Computed values

Crystal & Symmetry & System & Functional & Remark & Calculated band gap [eV] \\
\hline
Ba3SrO4 & Pm-3m, No. 221 & [110], [001] shear strain component = +0.75% & PBE0@PBE & - & 4.41 \\
Ag3Cu3Al2 & R-3m, No. 166 & -3.6% biaxial (0001) strain at constant perpendicular cell length & DFT (PBEsol) & - & 0.00 \\
Ga4Te2SeS & P3m1, No. 156 & -1.2% (0001) biaxial strain & PBEsol+D3(BJ) & - & 0.35 \\
ScNbSn4 & F222 & +2% biaxial strain in the (010) plane & DFT (PBE) & - & 0.00 \\
CsSnClI2 & Pmmm & +1% biaxial strain in the (001) plane & PBE0 & - & 2.83 \\
Pb2ZrNbO6 & P4/mmm, No. 123 & Pmmm prior to relaxation & DFT (PBEsol) & - & 0.00 \\
Co4Pd & Immm & - & DFT (PBEsol) & - & 0.00 \\
CdZnTe2 & P-4m2, No. 115 & - & PBE0 & - & 2.43 \\
In5PAs3Sb & R3m, No. 160 & - & hybrid DFT (HSE06) & - & 0.00 \\
Rb3Cl2Br & P-6m2, No. 187 & - & GW (G0W0@LDA) & - & 6.80 \\
RbOH & P2_1/m, No. 11 & +1.5% (010) biaxial strain & DFT (r2SCAN) & - & 3.82 \\
Sb2SSeTe & R3m, No. 160 & +1.5% (0001) biaxial strain & PBE0@PBE & - & 0.98 \\
SnSi7 & I-42m & - & DFT (r2SCAN) & - & 0.64 \\
NbTa2CN2 & P-6m2 & on the lattice of NbW2CN2 & DFT (PBEsol) & - & 0.00 \\
WMoSi4 & P2, No. 3 & +0.5% (100) biaxial strain & PBE0 & doubtful: the step to a band edge, which was taken from another method's bands, may not hold here & 1.04 \\
Zr2S3Se & - & sheet, at the lattice parameters of Sn2S3Se & DFT (r2SCAN) & - & 1.14 \\